Simulation summary

* Y$_3$InN in Pm$\bar{3}$m, cubic, +1.5% (001) biaxial strain: DFT (PBEsol) DOS near E$_F$ (about ±0.2 eV) 0.393 states/eV per atom, direction-averaged ω$_p$ 3.096 eV, in-plane Drude plasma frequency 3.123 eV, unscreened plasma frequency along c 3.041 eV, (ρλ)_avg over directions 23.13 10⁻¹⁶ Ω m², basal-plane resistivity scaling figure of merit (ρ$_{0λ}$) 22.72 10⁻¹⁶ Ω m²
* TaNi$_4$Cu in F$\bar{4}$3m, cubic: DFT (PBEsol) DOS near E$_F$ (about ±0.2 eV) 0.672 states/eV per atom, VRH shear modulus G 109.8 GPa, VRH-averaged elastic modulus E 285.0 GPa, single-crystal elastic constant C11 356.4 GPa, single-crystal elastic constant C12 175.6 GPa, single-crystal elastic constant C44 125.0 GPa
* Lu$_2$RhNi$_3$ in R$\bar{3}$m, rhombohedral: DFT (LDA) DOS near E$_F$ (about ±0.2 eV) 0.931 states/eV per atom
* ordered WSi$_{0.5}$Ge$_{0.5}$ in Cmmm, orthorhombic, constrained to the Ti$_2$SiGe lattice: DFT (LDA) DOS near E$_F$ (about ±0.2 eV) 0.763 states/eV per atom, mean magnitude of the group velocity on the Fermi surface 5.460 10⁵ m/s
* V$_3$B$_4$ in Immm, orthorhombic, -2% [100] uniaxial strain: DFT (r2SCAN) DOS near E$_F$ (about ±0.2 eV) 0.388 states/eV per atom, E$_{strain}$ 6.771 meV/atom, stress along the uniaxial loading direction (positive for tension) -12.97 GPa
* Mo$_3$Co$_2$Ni in P$\bar{6}$m2, hexagonal, constrained to the Mo$_3$Ru$_2$Ni lattice: OFR2 DOS near E$_F$ (about ±0.2 eV) 1.105 states/eV per atom, spin polarisation in the vicinity of the Fermi level -12.53 %, largest on-site spin moment 0.846 Bohr magnetons
* Mo$_2$RuRh$_3$Si$_2$ in I4mm, tetragonal: vdW-DF2 DOS near E$_F$ (about ±0.2 eV) 0.498 states/eV per atom
* Sr$_2$Ca in R$\bar{3}$m, rhombohedral: r2SCAN+SOC DOS near E$_F$ (about ±0.2 eV) 1.348 states/eV per atom, mean magnitude of the group velocity on the Fermi surface 3.163 10⁵ m/s